According to DFT (PBEsol), MgAuLaSb2 (P3m1) has a G_VRH of 18.19 GPa, a Young's modulus (Voigt–Reuss–Hill average) of 48.94 GPa, an elastic constant C11 of 109.3 GPa, an elastic constant C12 of 39.50 GPa and an elastic constant C13 of 32.91 GPa.
According to r2SCAN+SOC, CuMgF4 (P21/c) has a maximum local spin moment of 0.785 μ_B and a maximum absolute local orbital moment of 0.047 μ_B.
According to r2SCAN meta-GGA, ordered ZrCuGe0.5Si0.5P (P-4m2) has a V/N of 15.4 Å³ per atom.
At the optB88-vdW level, CdCo2P2 (I4/mmm) shows a DOS within ~0.2 eV of EF of 0.690 states/eV per atom.